Computed values

[the study of adsorption in HSE06+D4 (starting from r²SCAN+rVV10's structures)] CsTbS₂(0001) (P6₃/mmc): adsorption energy of CO by HSE06+D4 = -0.40 eV
[the study of adsorption in HSE06+D4 (starting from r²SCAN's structures)] MoAlGe(311) (F222) (remark: on one of two sides that nearly tie): adsorption energy of CO by HSE06+D4 = -2.45 eV
[the study of adsorption in HSE06+D4 (starting from r²SCAN's structures)] Ti2VPt5 (Ibam), (021) surface: adsorption energy of CO by HSE06+D4 = -1.84 eV
[the study of adsorption in HSE06+D4 (starting from r²SCAN's structures)] layered perovskite Sr₂MoO₄(001), slab: large: adsorption energy of CO by HSE06+D4 = -1.26 eV
[the study of adsorption in HSE06+D4 (starting from r²SCAN+rVV10's structures)] KZnScTe₃(010) (Cmcm): adsorption energy of CO by HSE06+D4 = -0.26 eV
[the study of adsorption in HSE06+D4 (starting from r²SCAN's structures)] KCd₄As₃(101̄4) (R3̄m): adsorption energy of CO by HSE06+D4 = -0.20 eV
[the study of adsorption in HSE06+D4 (starting from r²SCAN+rVV10's structures)] Ba₃AlAs₃(001) (Cmce): adsorption energy of CO by HSE06+D4 = -0.39 eV
[the study of adsorption in HSE06+D4 (starting from r²SCAN's structures)] CuHg₂AlTe₄(110) (Pmn2₁): adsorption energy of CO by HSE06+D4 = -0.51 eV
[the study of adsorption in HSE06+D4 (starting from r²SCAN+rVV10's structures)] Mg₃ZnTe₄(102) (I4̄2m), slab: large: adsorption energy of CO by HSE06+D4 = -0.52 eV
[the study of adsorption in HSE06+D4 (starting from r²SCAN+rVV10's structures)] InSiS3 (P-31m), (0001) surface: adsorption energy of CO by HSE06+D4 = -0.11 eV
[the study of adsorption in HSE06+D4 (starting from r²SCAN+rVV10's structures)] RbUI₆(112̄0) (R3̄): adsorption energy of CO by HSE06+D4 = -0.08 eV
[the study of adsorption in HSE06+D4 (starting from r²SCAN's structures)] MgZn₃O₄(210) (Pmn2₁), slab: large: adsorption energy of CO by HSE06+D4 = -0.60 eV